With HLE17, we obtain for CdF6K2Zn (space group Fm-3m) a calculated energy band gap of 5.60 eV.
With PBEsol, we obtain for SnTe (space group P6_3/mmc) a calculated energy band gap of 0.00 eV. As measured, SnTe (rock salt) has a band gap of 0.18 eV (300 K, direct).
With HSE06, we obtain for Li2S2SeSi (space group Cc) a calculated energy band gap of 4.26 eV.
With HSE06, we obtain for Mo3Ta2 (space group I4/mmm) a calculated energy band gap of 0.00 eV.
Calculations on CaPbTi2O6 (space group Pmm2) with HSE06 yield a calculated energy band gap of 4.07 eV.
With HSE06, we obtain for AlP (space group P4_2/mnm) a calculated energy band gap of 2.51 eV. Experiment gives AlP (F-43m) a band gap of 2.45 eV (300 K, indirect).
With WC, we obtain for NaCl-type ScSe ((001) in-plane biaxial strain of -2%) a calculated energy band gap of 0.00 eV.
With HSE06, we obtain for GaIn2P3Y6 (space group C2/m) a calculated energy band gap of 0.00 eV.
With HSE06, we obtain for Hg2SeTe (space group R3m) (on the lattice of Cd2SeTe) a calculated energy band gap of 0.00 eV.
With r2SCAN-L, we obtain for As2Mo (space group P6_3/mmc) (with the lattice vectors of CrAs2) a calculated energy band gap of 0.00 eV. As measured, unstrained As2Mo (C2/m) has a band gap of 0 eV (a metal, no gap).
With PBEsol, we obtain for Ag8W (space group I4/mmm) a calculated energy band gap of 0.00 eV.
Calculations on Ge3Si8Sn (space group P3m1) with HISS+SOC yield a calculated energy band gap of 0.55 eV.